Calculated properties

With DFT-LDA, we obtain for the (010) surface of Ta2O5 (space group Cmmm) (6.5 Å film) a valence band maximum below the vacuum level of 5.92 eV.
With DFT-LDA, we obtain for a 2D sheet of ordered GaTe0.5Se0.5 (space group R3m) (2 layers) (remark: doubtful) a valence band maximum below the vacuum level of 5.07 eV.
Calculations on a sheet of SnPS3 (space group R-3) (2 layers) with DFT-LDA yield a valence band maximum below the vacuum level of 5.74 eV.
Calculations on a 2D sheet of ordered PtSe0.25S1.75 with DFT (PBE) (remark: doubtful) yield a valence band maximum below the vacuum level of 6.32 eV.